Within DFT-PBE, Cu3Au-type La3In (-1% biaxial strain in the (110) plane) is found to have a frequency of the lowest Γ-point optical mode (negative values denote imaginary frequencies) of 39.67 1/cm.
Within RPBE, HfZr3C4 (C2/m) is found to have a computed band-gap energy of 0.00 eV.